We ran HSE06 ΔSCF on r²SCAN+rVV10 geometries on a C atom (in C13H17Hf; bonded to 3 H and Hf) of the adsorbed product of the step O-H* + Hf(MeCp)2Me(OMe) → O-Hf(MeCp)2Me* + MeOH on α-cristobalite SiO2(101) with 4.9 single silanols per nm² (coverage 0.61 per nm²) (remark: its lab check passed, but had no case like this; the product may have lower forms) and found that its C 1s binding energy (referenced to the vacuum level of the adsorbate-free surface, calibrated to one measured line) is 288.82 eV.